Within CCSD(T)//ωB97X-D3(BJ), the gas-phase dissociative ionization e⁻ + nPrCOOH → CH2C(O)OH + C2H5⁺ + 2 e⁻ (parent molecule: butyric acid) is found to have a thermochemical threshold at 0 K of 11.73 eV.
Within LC-ωPBE-D3(BJ)/SMD//B3LYP-D4 with no outer waters, the aqueous conversion of [Cu(S2O3)(H2O)3]⁻ (roughly seesaw, singlet, ligand bound by 1 S) to [Cu(S2O3)(H2O)2]⁻ (T-shaped, singlet, ligand bound by 1 S) (balanced by liquid water; ligand, in any protonation state: thiosulfate) (remark: not checked against measurements) is found to have a standard Gibbs energy difference (products − reactants) at 25 °C of -7.2 kJ/mol.
Within r²SCAN+rVV10//rev-vdW-DF2, the step in which adsorbed Ti(CH3)Cl2 and adsorbed AlH3Cl react to give adsorbed TiH(CH3)Cl2 and adsorbed AlH2Cl on Al-terminated Al3Ti(110) (remark: this method puts whole depositions too far uphill; may include the slab's own magnetism) is found to have a reaction energy E_rxn, non-interacting separate adsorbates of -0.41 eV.
Within transition-state theory on ωB97M-V//r²SCAN+rVV10, bis(ethylcyclopentadienyl)ruthenium adsorbed on a full inhibitor layer of butylphosphonic acid (bound by BuPO3H2 + OH* → PC4H10O3* + H2O; 4.7 per nm²), less one molecule per cell, on amorphous Ta2O5 with 4.7 OH per nm² (1.27 nm² cell) (remark: not checked against measurements; one patch of a glass that a learned potential made; the reference layer relaxed to a lower form; the slab has a lower form; with estimated vibrations) is found to have an Arrhenius activation energy Ea,des for desorption of the intact molecule, T = 250 °C of 0.76 eV, a log10 of the first-order rate constant for molecular desorption in s⁻¹ at 150 °C of 9.1, a log10 of the first-order rate constant for molecular desorption in s⁻¹ at 250 °C of 10.9 and a log10 of the first-order rate constant for molecular desorption in s⁻¹ at 350 °C of 12.0.